First-principles data

MgCu2SnTe4 (I-4) was studied in MACE-MPA-0+D3(BJ) (machine-learned potential), where its V/N equals 29.4 Å^3/atom.
Within DFT-r2SCAN, Na2MoO3 (C2/m, monoclinic) is found to have an E_form of -2.00 eV atom⁻¹.